r2SCAN+rVV10 gives an O atom (bonded to H and C, and to Ru of the surface; donating an H bond to O) of intact adsorbed MeOH on Ru(0001), with a quarter layer of O in hcp hollows (2×2) (coverage 0.99 per nm²) a length of the O–H bond of 0.97 Å, a length of the O–C bond of 1.44 Å, an oxygen–ruthenium bond distance to the surface of 2.22 Å, a r(H···O) as hydrogen-bond donor of 2.17 Å and a Δz above the uppermost heavy atom of the adsorbate-free surface of 1.0 Å.
RPBE ΔSCF on r2SCAN+rVV10 geometries gives a C atom (in CO; bonded to O, and to 3 Cu of the surface) of reacted Fe(CO)5 (split into C4FeO4 (on Cu) and CO (on Cu)) on adsorbate-free Cu (111) facet (surface coverage 1.14 nm⁻²) (remark: its lab check passed, but had no case like this; other products may be lower) a C 1s binding energy (referenced to the Fermi level, calibrated to one measured line) of 285.57 eV.
r²SCAN gives an O atom (bonded to 3 In and 1 Zn; 3.67 Å from the defect) at interstitial H (charge -1; as H on metal; nearest metals Zn at 1.7 Å, In at 1.8 Å, Zn at 2.9 Å, Ga at 3.2 Å and In at 3.4 Å) in amorphous InGaZnO4 (cooled at 270 K/ps) (remark: such values missed their lab check; a learned potential made the glass; usually not the lowest form at this charge; includes a lasting rearrangement of the glass) a C_Q(¹⁷O) of -1.82 MHz and an EFG asymmetry parameter η of 0.38.
ωB97M-V//ωB97X-D3(BJ) predicts that gaseous InH2(C2H4) (name: (ethylene)dihydridoindium) (remark: not checked against measurements) has an ionization energy (adiabatic) of 6.08 eV.